Task: estimate the PET-MAD-S 1.6+D3(BJ) (machine-learned potential) result for hexagonal MoO4W (No. 187) (+1% uniaxial strain along [1-100], other dimensions held).
Answer: softest optical mode frequency at q = 0 (negative if unstable) 24.15 1/cm